Simulation summary

[GGA-PBE] Li8S3O (Pm-3m) (remark: doubtful: the cell and its end members may not have kept one structure): energy relative to the composition-weighted average of Li2O and Li2S in their Fm-3m forms = 78.17 meV atom⁻¹
[GGA-PBE] Li8SO3 (Pm-3m) (remark: doubtful: the cell and its end members may not have kept one structure): energy relative to the composition-weighted average of Li2O and Li2S in their Fm-3m forms = 108.4 meV atom⁻¹